Simulation summary

We ran PET-MAD-S 1.6 (machine-learned potential) on a Si substitutional on Al (Si_{Al}) (next to 6 Al, 3 Mo and 3 Nb) in NbMo₃Al₂C₂ (P3m1) (1 in 8) and found that its substitution energy is 0.15 eV. We ran PET-OMat-S (machine-learned potential) on an In substitutional on Al (In_{Al}) in Nb₂Cr₃Al (R3̄m) (1 in 4) and found that its substitution energy is 1.79 eV. We ran r2SCAN meta-GGA on a Sb substitutional on Ta (Sb_{Ta}) in TaSi₄C₅ (P3m1) (1 in 4) and found that its substitution energy is 3.35 eV. When Sn substituting for Al in UAl3 (Pm-3m) (1 in 24) is calculated with DFT-LDA (remark: not the ground state), the substitution energy is -0.18 eV. We ran DFT (PBEsol) on Pd substituting for Pb in beta-PbO (Pbcm) (1 in 16) (remark: doubtful: it includes the strain energy of another functional's geometry) and found that its substitution energy is 2.57 eV. We ran HSE06 hybrid DFT on a H substitutional on O (H_{O}) in rock-salt barium oxide (1 in 16) (remark: doubtful: it includes the strain energy of another functional's geometry) and found that its substitution energy is 4.82 eV. When a Pb substitutional on Si (Pb_{Si}) in silica (I4̄2d) (1 in 16) is calculated with r2SCAN+rVV10, the substitution energy is 7.78 eV. We ran SOGGA on a Bi substitutional on Te (Bi_{Te}) (site 3 of 3) in ordered PbSe₀.₅Te₀.₅ (Pm) (1 in 6) and found that its substitution energy is 1.28 eV. We ran HSE06 hybrid DFT on Sb substituting for Sn in GeSi3C3Sn (Pm) (1 in 4) (remark: doubtful: it includes the strain energy of another functional's geometry) and found that its substitution energy is 1.40 eV. We ran r2SCAN meta-GGA on a Mo substitutional on Al (Mo_{Al}) in zinc-blende aluminum phosphide (1 in 27) (remark: doubtful) and found that its substitution energy is 3.05 eV. We ran PET-MAD-S 1.6 (machine-learned potential) on a Ge substitutional on Ga (Ge_{Ga}) (5-fold site) in ScPdGa₄ (P2₁/m) (1 in 16) and found that its substitution energy is 0.44 eV. We ran HSE06 hybrid DFT on a Pb substitutional on Ag (Pb_{Ag}) in SrAgVO₄ (P2₁/m) (1 in 4) (remark: doubtful: it includes the strain energy of another functional's geometry) and found that its substitution energy is 0.18 eV.